Computed values

At the r²SCAN level, monoclinic sodium protactinium niobium nitride Na3Pa2NbN6 (space group C2/m) shows a nearest neighbours (Nb–N) of 2.15 Å, a nearest neighbours (Pa–N) of 2.29 Å and a nearest neighbours (Na–N) of 2.55 Å. According to r²SCAN, monoclinic CaH2P4O12 (space group P2_1/c) has an electron mass (at 3° from the normal to the ab plane) of 0.52 m_e, an electron mass (at 3° from a) of 0.56 m_e and an electron mass (along b) of 0.59 m_e.